At the GGA-PBE level, NaLiGe₂Si₂N₆ (space group Cm) shows a unit-cell parameter a of 5.609 Å, a length of lattice vector b of 9.649 Å, a c-axis lattice parameter of 5.019 Å and a β (conventional cell) of 90.09 deg.
At the r2SCAN+rVV10 level, Bi₃AsSb₄Se₆Te₆ (space group Pm) shows a direction-averaged hole mass m_h (harmonic mean) of 0.374 m0.
According to GGA-PBEsol, the B2 ZrRu (110) surface (space group Pm-3m) (t_film = 9.1 Å) has a surface energy of 2.34 J/m2.
At the WC level, the BaGe₅ (110) surface (space group Imma) (t_film = 8.4 Å) shows an electronic density of states near the Fermi level (within about 0.2 eV) of 0.333 states/eV per atom.
According to GGA-PBE, Pt₂Cu₂TeS₃ (space group I4/mmm) (remark: doubtful: it includes the strain energy of another functional's geometry) has a ΔH_f of 0.03 eV per atom.
According to PBE+D3, indium metaphosphate (InP₃O₉) (space group Cc) has an average electron effective mass of 0.79 m0.
At the GGA-PBE level, the Au₅Ag (100) surface (space group C2/m) (t_film = 14.3 Å) shows a surface energy of 0.66 J/m2.
According to AM05, the Ba₂ScCAs (11-20) surface (space group P-6m2) (t_film = 6.3 Å) has a theoretical E_g of 0.00 eV.
At the PBE+D4 level, the Li₂AgAl (110) surface (space group F-43m) (t_film = 4.4 Å) shows a theoretical E_g of 0.00 eV.
At the r²SCAN level, InGa₅Al₂P₆Sb₂ (space group Fmm2) shows an average electron effective mass of 0.16 m0.
At the GGA-PBE level, the ordered AlP₀.₅As₀.₅ (100) surface (space group P-4m2) (t_film = 17.9 Å) shows a mean nearest-neighbour distance of 2.410 Å, a slab thickness d between the centres of the outermost atoms of 16.50 Å and a separation of the closest pair of atoms of 2.345 Å.
According to GGA-PBE, LuScTaNbO₈ (space group P2) (remark: doubtful: it includes the strain energy of another functional's geometry) has an E_mix (ref. Lu₂TaNbO₈ and Sc₂TaNbO₈, both P2) of 7.281 meV per atom.
According to PBEsol+D3, a (110) thin film of potassium metal (K) (thickness ≈ 11 Å, Mg substituted for the outermost K) has an electronic density of states near the Fermi level (within about 0.2 eV) of 0.907 states/eV per atom.
According to LDA, the point defect Ge_Si (site 1 of 4) in NbZrTi₂Si₄ (space group Pm) (25% Ge substitution) has an electronic density of states near the Fermi level (within about 0.4 eV) of 0.446 states/eV per atom.
At the GGA-PBE level, the (010) surface of In2SbBi (space group P21/m) (9.7 Å film) shows a WF of 4.02 eV.
According to GGA-PBEsol, Fe substituting for Sn (site 2 of 3) in HfSn3O8 (space group Pmmm) (1 in 6) has a ΔE_sub of 2.55 eV.